When an O atom (bonded to 1 Ga and 3 Zn; 3.71 Å from the defect) at an O vacancy (charge +2; the missing O was bonded to 2 In and 2 Zn; nearest metals Zn at 2.2 Å, In at 2.2 Å, Zn at 2.6 Å, In at 2.6 Å and Ga at 3.3 Å) in amorphous In-Ga-Zn oxide (In:Ga:Zn = 5:1:6) is calculated with LAK on r2SCAN geometries (remark: such values missed their lab check; a learned potential made the glass), the electric quadrupole coupling constant C_Q of the O-17 nucleus is -1.78 MHz.
When a pair made of substitutional Sn on the Si site and substitutional Al on the Si site in α-quartz SiO$_2$ in #154 (charge +1, spin 1, about C1 symmetry, nucleus: O with 1 Al at 1.81 Å and 1 Sn at 2.05 Å, with the most spin) is calculated with HSE06 hybrid DFT (remark: HSE06, which gave the structure, may spread the hole too far), the p-orbital spin population in the atom's PAW sphere is 0.700 electrons.
When an ordered monolayer of the phosphonic acid C10H6F17O3P (R-PO(OH)2 → RPO3H* + ½ H2, R = 1H,1H,2H,2H-perfluorodecyl) on bare Al(111) (3.63 molecules per nm², 1 per cell) is calculated with optB88-vdW on rev-vdW-DF2 geometries (remark: not checked against measurements; noisy by about 0.05 eV), the work function of the unfunctionalized surface is 4.23 eV.
When SiC (polytype 3C, space group F-43m, dopant Ti, C-site dopant occupancy 3.12%, concentration 1.5×10²¹ cm⁻³) (regular array of uncharged dopant atoms, r2SCAN-optimized cell of the undoped host, site point group 3m, spin-orbit effects omitted) is calculated with TASK on r2SCAN geometries (remark: not checked against measurements), the calculated second-lowest gap impurity band, mean position relative to the valence band maximum is 2.04 eV, the calculated lower edge of the second-lowest in-gap impurity band relative to the valence band maximum is 1.60 eV, the calculated E$_{top}$(second-lowest impurity band, in gap) − E$_{VBM}$ is 2.19 eV, the occupation of the second-lowest in-gap impurity band is 100 %, the Ti projection of the second impurity band up from the bottom of the gap is 44 % and the localization on the atoms neighbouring Ti of the second-lowest in-gap impurity band is 22 %.
When the aqueous-phase Si-C oxidation of Si(OH)F$_2$-CH$_2$SiH$_3$ (cluster model of either SiC or SiCO) by H$_2$SO$_5$ (multi-step oxidation pathway, 3 extra explicit waters, 1 mol L⁻¹ pre-associated etchant) is calculated with ωB97M-V/SMD//B3LYP-D4 (remark: this method missed its lab check; probably too high, as this functional overestimates saddles with a long O-O bond), the activation free energy at 25 °C (largest rise from the reactants or any earlier minimum) is 134.1 kJ mol⁻¹ and the log10 of the reaction rate per bond in 1/s from the Eyring equation at 25 °C with the preassociated etchant complex at 1 M is -10.7.
When (110)-oriented RuAl with Al(CH$_3$CH(CH$_2$)CH$_3$)2Cl adsorbed on its Al/Ru-terminated surface is calculated with detailed balance with unit sticking on r2SCAN+rVV10//rev-vdW-DF2 (remark: the same calculation in rev-vdW-DF2 missed its lab check on binding energies; the slab's lower magnetic state isn't used), the log10 of the rate constant for desorption in s⁻¹ at 200 °C is -11.8, the log10 of the rate constant for desorption in s⁻¹ at 300 °C is -6.3 and the log10 of the rate constant for desorption in s⁻¹ at 400 °C is -2.5.
When Si$_2$H$_6$ adsorbate on a bare β-Si$_3$N$_4$(0001) slab (coverage 0.67 per nm², reacted: split into SiH2 (on N and Si), H (on Si) and SiH3 (on N and Si), 1 Si-H and 1 Si-Si bonds opened) is calculated with HSE06-D3//r2SCAN+rVV10 (remark: not checked against measurements; the surface is metastable, as it has a lower form; other products may be lower), the adsorption energy of the reacted state relative to the gas-phase molecule (negative if exothermic) is -7.17 eV.
We ran DFT (PBEsol) on Ir1 O2 in #136 (rutile-type structure, shear on (110) along [001], other stresses relaxed) and found that its true shear stress at a shear strain of 21% is 22.6 GPa, its true shear stress at a shear strain of 24.5% is 25.9 GPa and its true shear stress at a shear strain of 28% is 28.9 GPa.